DD-RSH-CAM run on Si2CN4 (silicon carbodiimide nitride) in Aea2, #41, substitutional Ir impurity at the C site (IrC) finished: distance from the Ir atom to its nearest neighbour, C (charge -4) = 1.93 Å, displacement of the Ir atom from the lattice site (charge -4) = 1.82 Å